Simulation summary

DFT-PBEsol run on amorphous Ti45W30N25 (a-Ti45W30N25), liquid-quenched (remark: its elements have begun to separate, so it may depend on the cell's size; a learned potential made the glass) finished: density = 9.94 g/cm³
DFT-PBEsol run on ruthenium metal (P63/mmc), randomly placed Ni atoms on Ru sites, 3.1 defects per 100 lattice sites finished: density = 12.6 g/cm³, volume change from the perfect crystal with as many sites (uncertain by 0.5 points or more) = -0.7 %
DFT-PBEsol run on Rh (Fm-3m), randomly placed Cu atoms on Rh sites, 2.9 per 100 lattice sites finished: density = 12.6 g/cm³, volume change from the perfect crystal with as many sites (uncertain by 0.5 points or more) = -0.3 %
DFT-PBEsol run on amorphous Ti48Si12N40, melt-quenched (remark: a learned potential made the glass) finished: density = 4.51 g/cm³
DFT-PBEsol run on amorphous Cu2Al3, melt-quenched (remark: a learned potential made the glass) finished: density = 4.84 g/cm³, volume change from the P-3m1 crystal with as many atoms (uncertain by 0.5 points or more) = -1.6 %
DFT-PBEsol run on amorphous Ta72Al18C10 (a-Ta72Al18C10), liquid-quenched (remark: a learned potential made the glass) finished: density = 13.9 g/cm³
r²SCAN+rVV10 run on monoclinic (P21/c) HfO2 with La on 12.5% of the cation sites and Mo on 6.25% of the cation sites, stress-free, one quasi-random Hf26La4Mo2O64 cell (remark: the monoclinic phase is strongly distorted) finished: density = 9.194 g/cm³, effective polar phonon frequency = 256 cm-1
DFT-PBEsol run on amorphous Ti36Al54N10 (a-Ti36Al54N10), liquid-quenched (remark: a learned potential made the glass) finished: density = 3.60 g/cm³
DFT-PBEsol run on iridium (Fm-3m), randomly placed Ga atoms on Ir sites, 2.9 defects per 100 lattice sites finished: density = 22.2 g/cm³, volume change from the perfect crystal with as many sites (uncertain by 0.5 points or more) = 0.0 %
r²SCAN+rVV10 run on tetragonal Hf0.5Zr0.5O2:Y,P (P42/nmc, 3.12% Y and 3.12% P relative to all cations), zero stress, one Hf15Zr15YPO64 special quasirandom structure (SQS) finished: density = 8.074 g/cm³, effective polar phonon frequency = 200 cm-1
DFT-PBEsol run on amorphous Mo36Si24C40 (a-Mo36Si24C40), liquid-quenched (remark: some light atoms bonded to each other; a learned potential made the glass) finished: density = 6.42 g/cm³
rev-vdW-DF2 run on solid Y(thd)3(bipy), molecular crystal, space group P-1, Z = 2 in the primitive cell, hypothetical structure based on the Dy analogue finished: density = 1.244 g/cm³, lowest optical phonon wavenumber at Γ = 28 cm-1
rev-vdW-DF2 run on solid La(C17H29)2(BH4) (C17H29 has SMILES CC(C)(C)c1cc(C(C)(C)C)[c-](C(C)(C)C)c1), molecular crystal, space group C2/c, Z = 2 in the primitive cell, hypothetical structure based on the Dy analogue finished: density = 1.253 g/cm³, lattice constant along the unique axis = 15.968 Å
DFT-PBEsol run on amorphous Ti36Al24C40, melt-quenched (remark: some light atoms bonded to each other; not fully relaxed; a learned potential made the glass) finished: density = 3.98 g/cm³
r²SCAN+rVV10 run on polar orthorhombic (Pca21) ZrO2 with Y on 3.12% of the cation sites and Cl on 1.56% of the anion sites, stress-free, one quasi-random Zr31YO63Cl cell finished: density = 5.982 g/cm³, effective polar phonon frequency = 301 cm-1
r²SCAN+rVV10 run on Si-doped monoclinic Hf0.75Zr0.25O2 (P21/c) with 6.25% of cation sites substituted, zero stress, one Hf23Zr7Si2O64 special quasirandom structure (SQS) finished: density = 8.806 g/cm³, effective polar phonon frequency = 350 cm-1
DFT-PBEsol run on titanium monosilicide (Pnma), randomly placed Si vacancies, 6.2 per 100 lattice sites, i.e. 12% of the Si sublattice, ferromagnetic initialization (remark: relaxed without spin) finished: density = 4.22 g/cm³, volume change from the perfect crystal with as many sites (uncertain by 0.5 points or more) = -2.0 %
r²SCAN+rVV10 run on polar orthorhombic (Pca21) ZrO2 with Sc on 6.25% of the cation sites and Cl on 3.12% of the anion sites, stress-free, one quasi-random Zr30Sc2O62Cl2 cell finished: density = 5.869 g/cm³, effective polar phonon frequency = 296 cm-1
DFT-PBEsol run on amorphous Ti54Al36C10 (a-Ti54Al36C10), liquid-quenched (remark: some light atoms bonded to each other; a learned potential made the glass) finished: density = 3.97 g/cm³
DFT-PBEsol run on amorphous Ti45Al30N25, melt-quenched (remark: a learned potential made the glass) finished: density = 4.08 g/cm³
rev-vdW-DF2 run on solid Fe2(C9H20N3)2(hmds)2 (C9H20N3 has SMILES CCN(CC)C(=[N-])N(CC)CC), molecular crystal, space group P-1, Z = 2 in the primitive cell (remark: the crystal's bond lengths may be wrong, to judge by measurements) finished: density = 1.189 g/cm³
DFT-PBEsol run on amorphous Ti48Si12O40 (a-Ti48Si12O40), liquid-quenched (remark: a learned potential made the glass) finished: density = 4.38 g/cm³
rev-vdW-DF2 run on solid Ca(C13H25N2)2 (C13H25N2 has SMILES CC(=CC(C)=NC(C)(C)C)[N-]C(C)(C)C), molecular crystal, space group P21/c, Z = 4 in the primitive cell, hypothetical structure based on the Sr analogue finished: density = 1.099 g/cm³, lattice constant along the unique axis = 11.218 Å
DFT-PBEsol run on nickel monoaluminide (Pm-3m), randomly placed P atoms on Al sites, concentration 12% on the aluminum sublattice, 6.1 per 100 sites overall finished: density = 6.15 g/cm³, volume change from the perfect crystal with as many sites (uncertain by 0.5 points or more) = -0.4 %
DFT-PBEsol run on aluminium (Fm-3m), randomly placed Zn atoms on Al sites, 12.0 defects per 100 lattice sites finished: density = 3.28 g/cm³, volume change from the perfect crystal with as many sites (uncertain by 0.5 points or more) = -1.2 %
DFT-PBEsol run on amorphous Ti36Al24O40 (a-Ti36Al24O40), liquid-quenched (remark: its elements have begun to separate, so it may depend on the cell's size; not fully relaxed; a learned potential made the glass) finished: density = 3.84 g/cm³
DFT-PBEsol run on amorphous Mo48Si12O40 (a-Mo48Si12O40), liquid-quenched (remark: its elements have begun to separate, so it may depend on the cell's size; a learned potential made the glass) finished: density = 7.06 g/cm³
r²SCAN+rVV10 run on wurtzite AlN with Sr on 12.5% of the cation sites and Hf on 12.5% of the cation sites, stress-free, one quasi-random Al36Sr6Hf6N48 cell finished: density = 4.686 g/cm³, effective polar phonon frequency (perpendicular to c) = 553 cm-1, effective polar phonon frequency (along c) = 502 cm-1
DFT-PBEsol run on amorphous Ti54W36N10 (a-Ti54W36N10), liquid-quenched (remark: a learned potential made the glass) finished: density = 10.2 g/cm³
DFT-PBEsol run on amorphous Ti60Si15C25 (a-Ti60Si15C25), liquid-quenched (remark: some light atoms bonded to each other; a learned potential made the glass) finished: density = 4.53 g/cm³